First-principles data

Formula & Symmetry & System & Theory & Remark & Result \\
\hline
fcc Rh(100) with 0.25 ML of Rh adatoms on random lattice sites & - & mean of 2 samples, 116 Å² surface cell & r²SCAN + Boltzmann transport & this method missed its lab check & 1 − p, with p the Fuchs specularity parameter (0 for specular reflection) 0.771; surface-scattering contribution to the resistivity–thickness product per surface, thick-film limit 5.13 μΩ cm nm \\
F on O's site in amorphous In-Zn oxide (In:Zn = 1:3) & - & at an O site originally bonded to Zn at 1.92 Å, Zn at 1.96 Å, Zn at 1.99 Å, Zn at 2.02 Å & r2SCAN & a learned potential made the glass; not checked against measurements; one site in one model; includes a lasting rearrangement of the glass & O vacancy filling energy relative to ½F2 (q = 0 empty, q = +1 filled, EF at the CBM, negative if exothermic) -4.95 eV; O vacancy filling energy relative to ½F2 (q = +2 empty, q = +1 filled, EF at the CBM, negative if exothermic) -3.85 eV \\
HfZrO4 & Pc & interstitial Mn, an ordered alloy, in the lowest form on its migration path & HSE06 & a rival form or path lies close; not checked against measurements & relaxation volume ΔV_rel of the 0 charge state 9.9 Å³ \\
antipolar orthorhombic (Pbca) HfO2 with La on 6.25% of the cation sites and Ta on 6.25% of the cation sites & - & stress-free, one quasi-random Hf28La2Ta2O64 cell & r²SCAN+rVV10 & - & average effective coordination number of La 6.9; average bond distance of La to its bonded neighbors 2.370 Å; average effective coordination number of Hf 6.8; average bond distance of Hf to its bonded neighbors 2.136 Å; average effective coordination number of Ta 6.8; average bond distance of Ta to its bonded neighbors 2.053 Å \\
gaseous ZnMe(OMe) & - & name: methoxo(methyl)zinc & B2GP-PLYP-D3(BJ)//ωB97X-D3(BJ) & not checked against measurements & vertical ionization potential 9.55 eV; adiabatic IE 9.16 eV \\
breaking of the germanium–oxygen bond of Ge(OH)3-OSiH3, a cluster mimicking the oxide formed from SiGe, by the F⁻ ion in water & - & 3 further explicit waters, etchant at 1 mol/L, associative path & LC-ωPBE-D3(BJ)/SMD//B3LYP-D4 & this method missed its lab check & Gibbs free energy barrier at 25 °C (largest rise from the reactants or any preceding minimum) 63.3 kJ mol⁻¹; per-bond log10 TST rate (rate in s⁻¹) for 1 M etchant at T = 25 °C 1.7 \\
Al1 N1 & P63mc & ordered substitutional alloy with As occupying 1/8 of the N sites, wurtzite structure, neutral Al8N7As cell of symmetry P3m1, in shear on (10-10) along [-12-10], other stresses relaxed & r2SCAN & - & shear stress (true) at 1.4% applied shear strain 1.48 GPa; shear stress (true) at 3.5% applied shear strain 3.66 GPa; shear stress (true) at 7% applied shear strain 7.06 GPa; shear stress (true) at 10.5% applied shear strain 9.98 GPa; shear stress (true) at 14% applied shear strain 12.1 GPa; shear stress (true) at 15.8% applied shear strain 12.6 GPa \\
bare (110) face of GaAs & - & surface Ga atom (bonded to 3 As, and to N of the adsorbate; 0.1 Å below the adsorbate-free surface's top heavy atom) beside the adsorbed product of the step SiMe3(NMe2) → SiMe3* + NMe2*, coverage 0.74 per nm² & r²SCAN ΔSCF on r²SCAN+rVV10 geometries & its lab check passed, but had no case like this; the product may have lower forms & Ga 2p3/2 BE shift from the substrate signal -0.33 eV; initial-state contribution to the Ga 2p3/2 core-level shift relative to the substrate peak -0.68 eV; screening component of the substrate-referenced gallium 2p3/2 binding-energy shift 0.35 eV \\
(0001) face of ruthenium with 25% of its hcp hollows filled by oxygen in a 2×2 superstructure & - & surface Ru atom (bonded to H, O and 9 Ru; 1.1 Å below the adsorbate-free surface's top heavy atom) beside the adsorbed product of the step H2O → OH* + H* (H2O dissociates at a bond to H), coverage 0.99 per nm² & r²SCAN+rVV10 & the product may have lower forms & length of the Ru–H bond 1.91 Å; length of the Ru–O bond 2.01 Å; minimum Ru–Ru bond length 2.55 Å; length of the longest ruthenium–ruthenium bond 2.84 Å \\
SiO2 (amorphous, Si-CH3 coverage 4.1 nm⁻²) & - & surface Si atom (bonded to 3 O and C; 2.7 Å below the adsorbate-free surface's top heavy atom) beside reacted XeF2 (split into Xe (with no bond to the surface), CH3F (with CH3 from the slab, with no bond to the surface) and F (on Si)), coverage 0.69 per nm² & r²SCAN ΔSCF on r²SCAN+rVV10 geometries & its lab check passed, but had no case like this; one small patch, and a learned potential made the glass; other products may be lower & BE(Si 2p3/2) relative to E_vac of the surface prior to adsorption (single-line experimental calibration) 107.59 eV; Si 2p3/2 BE shift from the substrate signal -0.50 eV; initial-state contribution to the Si 2p3/2 core-level shift relative to the substrate peak -0.41 eV; screening component of the substrate-referenced silicon 2p3/2 binding-energy shift -0.09 eV \\
Si2 V1 & P6222 & interstitial phosphorus & PBEsol + defect scattering theory & not checked against measurements; only the initial slope, as a whole at.% may add far less & average residual resistivity per at.% over crystal directions, dilute limit 68.5 μΩ cm per at.% \\
gas-phase ion-pair formation e⁻ + BCl(NMe3) → B(NMe3)⁺ + Cl⁻ + e⁻ & - & - & CCSD(T)//ωB97X-D3(BJ) & not checked against measurements & thermochemical reaction threshold ΔE(0 K) 6.43 eV \\
SiICH2CHCH2 on the Si-terminated PtSi(011) surface (axes b < a < c) & - & - & rev-vdW-DF2 & - & net adsorbate charge (Bader partitioning of the electron density) -0.80 e; adsorbate-induced work function change, one adsorbate per 1.58 nm² -0.27 eV; maximum harmonic vibrational wavenumber of the adsorbate 2992 1/cm \\
H3O⁺-mediated Si–C bond hydrolysis in Si(OH)2F–CH3 (low-k SiCOH cluster model) in aqueous solution & - & 3 further explicit waters, etchant at 1 mol/L, an alternative to the lowest path found, direct path with no adduct & r²SCAN-D4/SMD//B3LYP-D4 & this method missed its lab check; probably too high, as the hydronium must stay beside the bond & Gibbs free energy barrier at 25 °C (largest rise from the reactants or any preceding minimum) 179.7 kJ mol⁻¹ \\
interstitial H in amorphous In-Ga-Zn-O with an In:Ga:Zn atomic ratio of 10:1:1 & - & mean over sites & HISS & a learned potential made the glass; not checked against measurements; leaves out levels buried in the valence band, so may be too shallow; some of its traps are shallow in r2SCAN, and may ionise in a larger cell & filled Kohn-Sham defect level relative to the conduction band minimum (charge -1, as a hydroxyl beside two trapped electrons) -0.99 eV \\
the gas-phase reaction Al(CH3CH(CH3)O)(CH3)2 + HOSiH2OSiH2OH → Al(OSiH2OSiH2OH)(CH3)2 + CH3CH(CH3)OH & - & second reactant: a molecular model of a pair of neighbouring silanols; surface modeled: silica & collision theory for hard spheres 5 Å across & not checked against measurements; no saddle was found, and the real rate may be far lower; a proton relay through the neighboring OH wasn't searched, and can be far lower & log10 rate constant (upper bound, cm3 molecule-1 s-1, 100 °C, high-P limit) -9.5; log10 rate constant (upper bound, cm3 molecule-1 s-1, 200 °C, high-P limit) -9.5; log10 rate constant (upper bound, cm3 molecule-1 s-1, 300 °C, high-P limit) -9.4; log10 rate constant (upper bound, cm3 molecule-1 s-1, 400 °C, high-P limit) -9.4 \\